First-principles data

+1 charge state of ClV with tin atoms in one side and one back position in 3C-SiC strained by (−2, +2, −2)% by r²SCAN hyperfine tensor → dipolar coupling constant b for ¹³C on site C1 18.8 MHz
NV (q = −1) in diamond in the strain state (+1%, +1%, +1%) by r²SCAN hyperfine tensor → dipolar coupling constant b for ¹³C on site C1 28.7 MHz